DFT results

compound  space group  case  theory  remark  result
2H-WSe2  P63/mmc  Cl on Se's site next to a vacancy of Se, 2H polytype, at the measured lattice, charge +1, atom: W with 1 Cl at 2.43 Å and 4 Se at 2.52 to 2.53 Å, 2.4 Å from the defect  HSE06 ΔSCF on r2SCAN geometries  such values missed their lab check, which had only other elements  core-level W 4f binding-energy shift (relative to the perfect crystal) 0.70 eV
a-HfO2 on monolayer WSe2  -  W atom (bonded to 5 Se at 2.49 to 2.53 Å and 2 W at 3.09 to 3.11 Å; 2.5 Å from the defect's centre; 3.1 Å into the monolayer WSe2 from the interface) at a Se vacancy (charge 0; 1.6 Å into the monolayer WSe2 from the interface) in a stack  r2SCAN ΔSCF on HSE06+D3(BJ) geometries  atoms' shifts narrowly missed their lab check; one small model of the interface  core-level W 4f binding-energy shift (relative to the mean line inside the monolayer WSe2 without the defect) 0.08 eV
InGaZnO4  P2/m  W on In's site next to interstitial O, Ga and Zn ordered in rows, charge +3, on the In site with 6 O at 2.17 to 2.23 Å and the O site with 1 Ga at 1.94 Å and 3 In at 2.21 to 2.23 Å, atom: W with 7 O at 1.88 to 2.24 Å, part of the defect  HSE06 ΔSCF on r2SCAN geometries  such values missed their lab check, which had only other elements  core-level W 4f binding-energy shift (relative to W on Ga's site at charge +3) -0.29 eV
2H-tungsten disulphide  P63/mmc  C–vacancy defect pair (C_{S}–V_{W}), 2H polytype, at the measured lattice, charge 0, atom: W with 5 S at 2.26 to 2.39 Å, 2.5 Å from the defect  PBEsol ΔSCF on r2SCAN geometries  such values missed their lab check, which had only other elements  core-level W 4f binding-energy shift (relative to the perfect crystal) -0.40 eV
orthorhombic Hf0.5Zr0.5O2 between W(001) electrodes with 6.0 more O per nm²  -  W atom (bonded to 1 H at 2.02 Å, 1 O at 2.05 Å and 8 W at 2.62 to 3.43 Å; bonded to the added H; in the electrode's outer plane that the polarization points towards) at H on O's site (1.1 Å outside the electrode's outer plane that the polarization points towards) in a stack  PBEsol ΔSCF on r2SCAN geometries  atoms' shifts narrowly missed their lab check; one small model of the interface; the stack has a lower, rebuilt form; includes a wider rearrangement of the stack  core-level W 4f binding-energy shift (relative to the same atom without the defect) -0.41 eV; initial-state part of the W 4f shift (relative to the same atom without the defect) -0.43 eV; final-state (screening) part of the W 4f shift (relative to the same atom without the defect) 0.02 eV